Simulation summary

With r2SCAN+rVV10, we obtain for the etch step (*O)SiF3 + HCOOH(g) → *OH + SiF3(OCHO)(g) (HCOOH breaking the last Si-O back bond; once the site has reacted with 2 HF) on α-cristobalite SiO2(101) with 4.9 single silanols per nm² (1.63 nm² cell) (remark: this method missed its lab check on barriers; a higher saddle may lie on the way; the saddle covers only a later part of the step; the saddle covers only part of the step; the saddle may be that of another motion) a reverse barrier from the adsorbed products of 0.44 eV.
Calculations on AlF3* → AlF2* + F* on the Al-terminated Ni2Al3(10-11) surface with harmonic transition-state theory on rev-vdW-DF2 (remark: this method missed its lab check on barriers) yield a log10 kf(200 °C) in s⁻¹ of 5.0, a log10 kf(300 °C) in s⁻¹ of 6.4, a log10 kf(400 °C) in s⁻¹ of 7.5, a base-10 logarithm of the per-site reverse rate constant in s⁻¹ at 300 °C and unit coverages of 9.1 and a reactive sticking coefficient at 300 °C (log10) of 0.0.
Calculations on H–I bond scission in adsorbed HI to give adatoms on chlorine-precovered Ru(0001) (6.9 Cl atoms/nm²) (slab area 1.02 × 10⁻¹⁴ cm² per cell) with harmonic transition-state theory on rev-vdW-DF2 (remark: this method missed its lab check on clean surfaces' barriers) yield a log10 kf(200 °C) in s⁻¹ of 11.8, a log10 kf(300 °C) in s⁻¹ of 12.0, a log10 kf(400 °C) in s⁻¹ of 12.2 and a base-10 logarithm of the per-site reverse rate constant in s⁻¹ at 300 °C and unit coverages of 1.7.
Calculations on a Si atom (bonded to 2 O at 1.65 to 1.66 Å, 1 C at 1.89 Å and 1 Si at 2.33 Å; 1.6 Å from the defect's centre; 0.7 Å into the amorphous SiO2 from the interface) at an O vacancy (charge 0; 2.0 Å into the amorphous SiO2 from the interface) in a stack of SiO2 layer on the 4H-SiC(11-20) surface with DFT-HSE06 (remark: one small model of the interface) yield a ground-state IAO charge of Si of 1.13 e.
With r2SCAN on r2SCAN+rVV10 geometries, we obtain for a C atom (in C4H10AlO; bonded to 3 H and C; one of 2 alike) of reacted AlMe2(OiPr) (split into C4H10AlO (on Ga and N) and CH3 (on Ga)) on clean (10-10)-oriented GaN surface (surface coverage 1.01 nm⁻²) (remark: other products may be lower) a Bader charge on C in the ground state of 0.05 e, a Bader charge on C in the core-hole state, including the charge of the hole of -1.11 e, an extra electrons in the adsorbate's Bader volumes with the core hole relative to the ground state (overestimate of charge transfer) of 0.15 and a spread of the C 1s initial-state shifts across like atoms (highest minus lowest) of 0.30 eV.
Calculations on the reaction Cu(hfac)(cod)* → Cu(hfac)* + cod* on Al-terminated θ-CuAl2(001) precovered with 3.8 C2H5 per nm² (1.83 nm² cell, cod: 1,5-cyclooctadiene, hfac: hexafluoroacetylacetonate) with rev-vdW-DF2 (remark: this method missed its lab check on clean surfaces' barriers; the surface itself rearranges; the layer rearranges into a higher form than its reference, and a lower one may exist; further bonds break past the saddle) yield a TS energy vs. gas-phase reactant of -1.79 eV.
With DFT-r2SCAN, we obtain for an O atom (bonded to 4 Ga; 3.63 Å from the defect) at an O vacancy (charge 0; the missing O was bonded to 3 Ga; nearest metals Ga at 1.7 Å, Ga at 1.7 Å, Ga at 2.1 Å, Ga at 3.1 Å and Ga at 3.2 Å) in Ga2O3 with an amorphous structure (remark: not checked against measurements; a learned potential made the glass; with the core hole its sign may differ) an O 1s BE shift (initial state only) vs. mean O BE of the defect-free film of 0.12 eV and an initial-state O 1s core-level binding energy shift relative to the same atom in the defect-free structure of -0.09 eV.
With DFT-r2SCAN, we obtain for fluorine incorporated in place of oxygen in an amorphous oxide of In, Ga and Zn in the atomic ratio 1:3:2 (at the position of a host O atom formerly bound to Ga (1.85 Å), Ga (1.87 Å) and Ga (1.89 Å)) (remark: a learned potential made the glass; not checked against measurements; one site in one model) a Fermi level, counted upwards from the conduction band minimum, at which the ion takes two electrons and parts into a neutral O vacancy and a distant ion (charge +1) of 0.29 eV.
Calculations on a C atom (in C8H18N2Ni; bonded to H, N and 2 C; one of 2 alike) of the adsorbed product of the step Si-H* + Ni(iPr-amd)2 → Si-Ni(iPr-amd)* + HiPr-amd (iPr-amd = N,N'-diisopropylacetamidinato) on 2×1-reconstructed Si(100) slab with both atoms of every dimer singly H-terminated (surface coverage 0.85 nm⁻²) with HSE06 ΔSCF on r2SCAN+rVV10 geometries (remark: not checked against measurements; the product may have lower forms) yield a carbon 1s core-electron binding energy shift (ΔCEBE) from C bonded to 4 H in gaseous CH4 of -0.25 eV.
With RPBE-D3//r2SCAN+rVV10, we obtain for SiMe4 adsorbed on bare MgO(100) (not dissociated, surface concentration 0.71E14 cm-2) (remark: not checked against measurements) an adsorption energy (negative if bound) of -0.59 eV.
With PBEsol ΔSCF on r2SCAN+rVV10 geometries, we obtain for a Ta atom (in Cl4Ta; bonded to 4 Cl, and to O of the surface) of the adsorbed product of the step O-H* + TaCl5 → O-TaCl4* + HCl on a-Ta2O5 (4.7 OH/nm²) (surface coverage 0.79 nm⁻²) (remark: not checked against measurements; one small patch, and a learned potential made the glass; the surface is metastable, as it has a lower form; the product may have lower forms; less sure for a transition metal in a compound) a tantalum 4f7/2 core-electron binding energy shift (ΔCEBE) from Ta bonded to 5 Cl in gaseous TaCl5 of -2.47 eV.
With harmonic transition-state theory on optB88-vdW//rev-vdW-DF2, we obtain for the decomposition of surface-bound SiH2I2 to surface-bound SiH2I and I on Si-terminated MnP-type RhSi(011) (b < a < c) bearing a F precoverage of 10.1 per nm² (slab area 1.58 × 10⁻¹⁴ cm² per cell) (remark: the same calculation in rev-vdW-DF2 missed its lab check on clean surfaces' barriers; the surface itself rearranges; the layer rearranges into a lower form than its reference; the layer has a lower arrangement that the search missed; the barrier may be too high, as the path starts above the reactants' lowest state; counts from the reactant's rearranged layer; the top may be too high, as its layer is in a higher form than the reactant's; may include a further rebuilding of the surface) a log10 kf(200 °C) in s⁻¹ of -22.4, a log10 kf(300 °C) in s⁻¹ of -16.4 and a log10 kf(400 °C) in s⁻¹ of -12.2.
Calculations on the reactant complex of the gas-phase ligand exchange Ir(EtCp)(CO)2 + Al(CH3)3 → Ir(CH3)(CO)2 + Al(EtCp)(CH3)2 (singlet state) with ωB97X-D3(BJ) yield a r(Al–C) for the bond made in the reaction of 3.26 Å and a Mayer bond order of the Al–C bond formed in the reaction of 0.05.
With DFT (LDA), we obtain for polar orthorhombic (Pca21) ZrO2 with La on 6.25% of the cation sites and W on 3.12% of the cation sites (stress-free, single Zr29La2WO64 special quasirandom structure, lowest-barrier path found without constraints for polarization reversal in 32 formula units) (remark: not checked against measurements) an activation barrier for ferroelectric switching of 15.6 meV per formula unit.
Calculations on a freestanding (110) thin film (t = 1.84 nm) of nickel (Ni) (#225) (thickness of 15 atomic planes) with DFT-PBEsol yield a largest local magnetic moment on any atom of 0.75 μ_B, a minimum local magnetic moment (negative if antiparallel to the largest) of 0.60 μ_B and a net magnetic moment per 15-atom cell (sum of atomic moments) of 9.63 μ_B.
With r2SCAN on HSE06 geometries, we obtain for S on N's site next to a vacancy of B in BN (F-43m) (charge -1, spin 1/2, about C3v symmetry, nucleus: B with 4 N at 1.51 to 1.60 Å, 3.52 Å from the atom with the most spin, mean of 3 alike) a ¹¹B quadrupolar coupling constant CQ of -0.81 MHz and a site spin magnetisation (Voronoi-cell integration) of 0.007 electrons.
With r2SCAN+rVV10//rev-vdW-DF2, we obtain for NH3(ads) → NH2(ads) + H(ads) on acetylacetonate-covered Mo(110) (1.7 ligands/nm²) (1.75 nm² cell, acac: acetylacetonate) (remark: the same calculation in rev-vdW-DF2 missed its lab check on clean surfaces' barriers; the search may have missed a lower arrangement of the layer; the clean surface's cell may differ in width) a transition-state destabilization relative to the clean surface, both energies referenced to the gas (positive = less stable) of 0.08 eV.
Calculations on an In atom (bonded to 5 O and 1 H; to 6 O without the defect; 1.84 Å from the defect) at interstitial H (charge -1; as H on metal; nearest metals Zn at 1.8 Å, In at 1.8 Å, Zn at 3.2 Å, Ga at 3.4 Å and Ga at 3.7 Å) in amorphous InGaZnO_x (In/Ga/Zn molar ratio 4/1/1) with DFT-r2SCAN (remark: such values missed their lab check, which had only other elements; a learned potential made the glass; usually not the lowest form at this charge; includes a lasting rearrangement of the glass) yield a quadrupole coupling constant C_Q of ¹¹⁵In of 193 MHz and an EFG asymmetry parameter η of 0.87.
With ωB97M-V/C-PCM//B3LYP-D4, we obtain for the Si(NH2)2(OH)-NHSiH3 + H3O⁺ acid hydrolysis reaction in water (Si–N cleavage, silicon nitride cluster model) (2 additional explicit H₂O, etchant at 1 mol L⁻¹, associative reaction path) (remark: this method missed its lab check; in ωB97M-V/SMD it lies below a neighboring minimum, so is no barrier from that side) a ΔG(isolated reactants → TS3) at 25 °C with the Si-O bond forming in TS3 of -51.7 kJ/mol.
With rev-vdW-DF2, we obtain for HCOO adsorbed on Ir(100) a Bader net charge Q_ads of -0.47 e, a ΔΦ upon adsorption (1 adsorbate per 1.19 nm²) of -0.45 eV and an ω_max of the adsorbate (harmonic) of 2984 cm-1.
With HISS, we obtain for a Si dangling bond (backed by three O) with added F near the interface of SiO2 on Si0.5Ge0.5(001) strained to Si (3.2 Å into the amorphous SiO2 from interface 2) (remark: one site in one model; the site was built around H, so may be tight; a lower structure may be missing; not checked against measurements) an energy required to remove the F atom to a free neutral atom at fixed defect charge 0 of 7.10 eV, an energy released on binding a free F atom when EF lies at the top of the Si0.5Ge0.5 valence band of 7.10 eV, an energy cost of removing the bound F as a free atom with EF at mid-gap of Si0.5Ge0.5 of 7.10 eV and an energy released on binding a free F atom with the Fermi level at the bottom of the Si0.5Ge0.5 conduction band of 7.10 eV.
With ωB97M-V//ωB97X-D3(BJ), we obtain for gaseous PtCl(PMe3) (name: chloro(trimethylphosphine)platinum) (remark: not checked against measurements) an adiabatic IP of 7.62 eV.
Calculations on (100)-oriented VN with a clean surface (periodic surface cell, 0.67 nm² in area) with RPBE//r2SCAN+rVV10 (remark: its electronic state is in doubt) yield an electronic work function of 3.50 eV.
With RPBE on rescaled r2SCAN geometries, we obtain for F_i diffusion in tungsten semicarbide (W2C) (#162) (remark: not checked against measurements; reaching this path from the most stable site may cost more) a diffusion barrier in the (001) plane without zero-point correction of 1.09 eV and a migration energy Em within the (001) plane including r2SCAN ZPE of 1.10 eV.